First-principles data

1. bare Cu(111) compared with AlN(0001) terminated on its top Al atoms by NH2 (three sites in four) and NH3 (one site in four), initial uptake of HfCl4 after the inhibitor butylphosphonic acid (100 Pa; a layer with a one-molecule gap in each cell wherever it stays), precursor partial pressure 10 Pa: transition-state theory on optB88-vdW//r²SCAN+rVV10 (no better than guessing on published processes) (remark: r2SCAN+rVV10 missed its lab check on sticking probabilities; first steps on ideal surfaces, not a film's selectivity; this approach missed its lab check on selectivity; uptake on Cu(111) is rough) log10 of the uptake rate ratio of Cu(111) to AlN at 150 °C -10.3, log10 of the uptake rate ratio of Cu(111) to AlN at 250 °C -8.9, log10 of the uptake rate ratio of Cu(111) to AlN at 350 °C -7.5